baddeleyite-type hafnium oxide, nearest-neighbor Ta_Hf–C_O pair, charge -2, spin 1/2, on the O site with 4 Hf at a mean 2.20 Å, about C1 symmetry, nucleus: O with 3 Hf at 2.13 to 2.24 Å and 1 Ta at 2.20 Å, 2.2 Å from the atom with the most spin by hybrid DFT (HSE06) => ¹⁷O hyperfine coupling (A_xx + A_yy + A_zz)/3 -0.17 MHz, ¹⁷O anisotropic hfi parameter (A∥ − a)/2 -4.89 MHz, electric quadrupole interaction constant eQV_zz/h of O-17 -1.04 MHz, quadrupolar asymmetry parameter η_Q 0.68, atomic spin population (Voronoi partitioning) 0.048 electrons, N_p↑ − N_p↓ in the atom's PAW sphere 0.010 electrons
alpha-alumina (R-3c), nearest-neighbor Zn_Al–Si_Al pair, charge +1, spin 1/2, about C1 symmetry, nucleus: O with 3 Al at 1.87 to 1.95 Å and 1 Zn at 1.92 Å, 3.91 Å from the atom with the most spin by DD-PBE0 on HSE06 geometries => ¹⁷O hyperfine coupling (A_xx + A_yy + A_zz)/3 -26.9 MHz, ¹⁷O anisotropic hfi parameter (A∥ − a)/2 -30.7 MHz, electric quadrupole interaction constant eQV_zz/h of O-17 -4.56 MHz, atomic spin population (Voronoi partitioning) 0.177 electrons
rutile tin dioxide, nearest-neighbor Zn_Sn–N_O pair, charge 0, spin 1/2, about C1 symmetry, nucleus: O with 1 N at 1.34 Å, 1 Zn at 2.15 Å and 1 Sn at 2.27 Å, part of the defect, 1.34 Å from the atom with the most spin by PBEsol on HSE06 geometries => ¹⁷O hyperfine coupling (A_xx + A_yy + A_zz)/3 -18.6 MHz, ¹⁷O anisotropic hfi parameter (A∥ − a)/2 -43.2 MHz, atomic spin population (Voronoi partitioning) 0.253 electrons
MgO (Fm-3m), Ga on Mg's site next to Ti on Mg's site, charge 0, spin 1/2, about C2v symmetry, nucleus: O with 5 Mg at 2.01 to 2.16 Å and 1 Ga at 2.24 Å, 3.5 Å from the atom with the most spin, mean of 2 alike by DD-PBE0 on HSE06 geometries (remark: this charge is never the stable one) => ¹⁷O hyperfine coupling (A_xx + A_yy + A_zz)/3 16.9 MHz, ¹⁷O anisotropic hfi parameter (A∥ − a)/2 1.78 MHz, electric quadrupole interaction constant eQV_zz/h of O-17 0.68 MHz, atomic spin population (Voronoi partitioning) -0.009 electrons
HfZrO4 (Pc), Ti on Hf's site next to interstitial H, polar orthorhombic phase, Hf and Zr in alternate (001) planes, charge -2, spin 1/2, about C1 symmetry, nucleus: O with 1 Hf at 2.02 Å, 1 Ti at 2.12 Å and 1 Zr at 2.13 Å, 2.12 Å from the atom with the most spin by r2SCAN on HSE06 geometries (remark: in a test radical the isotropic part was over 25% off the all-electron value) => ¹⁷O hyperfine coupling (A_xx + A_yy + A_zz)/3 -0.43 MHz, ¹⁷O anisotropic hfi parameter (A∥ − a)/2 -2.01 MHz
monoclinic ZrO2 (P21/c), C on O's site next to Nb on Zr's site, charge 0, spin 1/2, on the O site with 4 Zr at a mean 2.21 Å, about C1 symmetry, nucleus: O with 3 Zr at 2.05 to 2.17 Å, 2.95 Å from the atom with the most spin by PBEsol on HSE06 geometries (remark: this charge is never the stable one) => ¹⁷O hyperfine coupling (A_xx + A_yy + A_zz)/3 -5.14 MHz, ¹⁷O anisotropic hfi parameter (A∥ − a)/2 -3.62 MHz, electric quadrupole interaction constant eQV_zz/h of O-17 -0.53 MHz, atomic spin population (Voronoi partitioning) 0.026 electrons
alpha-quartz germanium dioxide (P3₁21), nearest-neighbor Y_Ge–F_O pair, charge -1, spin 1/2, about C1 symmetry, nucleus: O with 2 Ge at 1.74 to 1.77 Å, 3.41 Å from the atom with the most spin by hybrid DFT (HSE06) (remark: this charge is never the stable one) => ¹⁷O hyperfine coupling (A_xx + A_yy + A_zz)/3 -13.2 MHz, ¹⁷O anisotropic hfi parameter (A∥ − a)/2 -0.92 MHz, electric quadrupole interaction constant eQV_zz/h of O-17 -7.31 MHz, quadrupolar asymmetry parameter η_Q 0.67, atomic spin population (Voronoi partitioning) 0.017 electrons, PAW-sphere s spin population of the atom 0.002 electrons
ZrSiO4 (I41/amd), La on Zr's site next to a vacancy of O, charge +2, spin 1/2, about C1 symmetry, nucleus: O with 1 Si at 1.60 Å, 1 Zr at 2.15 Å and 1 La at 2.44 Å, 2.43 Å from the atom with the most spin by r2SCAN on HSE06 geometries (remark: the defect's images may have set the spin's place; in a test radical the isotropic part was over 25% off the all-electron value) => ¹⁷O hyperfine coupling (A_xx + A_yy + A_zz)/3 -10.7 MHz, ¹⁷O anisotropic hfi parameter (A∥ − a)/2 -18.3 MHz
wurtzite zinc oxide (P6₃mc), nearest-neighbor Na_Zn–N_O pair, charge +2, spin 1, about C1 symmetry, nucleus: O with 4 Zn at 1.93 to 1.98 Å, 2.99 Å from the atom with the most spin by hybrid DFT (HSE06) => ¹⁷O hyperfine coupling (A_xx + A_yy + A_zz)/3 -3.05 MHz, ¹⁷O anisotropic hfi parameter (A∥ − a)/2 -1.40 MHz, electric quadrupole interaction constant eQV_zz/h of O-17 -0.62 MHz, quadrupolar asymmetry parameter η_Q 0.27, atomic spin population (Voronoi partitioning) 0.014 electrons, PAW-sphere s spin population of the atom 0.001 electrons
low quartz (silica), nearest-neighbor Cuᵢ–Sn_Si pair, charge 0, spin 1/2, about C1 symmetry, nucleus: O with 1 Si at 1.61 Å, 1 Cu at 2.05 Å and 1 Sn at 2.11 Å, 2.11 Å from the atom with the most spin by hybrid DFT (HSE06) (remark: this charge is never the stable one) => ¹⁷O hyperfine coupling (A_xx + A_yy + A_zz)/3 -135 MHz, ¹⁷O anisotropic hfi parameter (A∥ − a)/2 -25.1 MHz, electric quadrupole interaction constant eQV_zz/h of O-17 -2.85 MHz, quadrupolar asymmetry parameter η_Q 0.85, atomic spin population (Voronoi partitioning) 0.157 electrons, PAW-sphere s spin population of the atom 0.015 electrons
InGaZnO4 (P2/m), Li on Zn's site next to interstitial F, Ga and Zn ordered in rows, charge -1, spin 1/2, about C1 symmetry, nucleus: O with 1 Ga at 1.86 Å and 2 Zn at 1.98 to 2.03 Å, 2.31 Å from the atom with the most spin by r2SCAN on HSE06 geometries (remark: in a test radical the isotropic part was over 25% off the all-electron value) => ¹⁷O hyperfine coupling (A_xx + A_yy + A_zz)/3 -62.1 MHz, ¹⁷O anisotropic hfi parameter (A∥ − a)/2 -38.9 MHz
anatase TiO2 (I41/amd), Mn on Ti's site, charge +1, spin 2, about Cs symmetry, nucleus: O with 1 Mn at 1.88 Å and 2 Ti at 1.95 Å, 1.88 Å from the atom with the most spin by PBEsol on HSE06 geometries (remark: a lower, rearranged state exists; a state with opposed spins is lower; the ground state is unsure; not a gapped ground state in this method) => ¹⁷O hyperfine coupling (A_xx + A_yy + A_zz)/3 0.20 MHz, ¹⁷O anisotropic hfi parameter (A∥ − a)/2 2.00 MHz, electric quadrupole interaction constant eQV_zz/h of O-17 2.36 MHz, atomic spin population (Voronoi partitioning) 0.029 electrons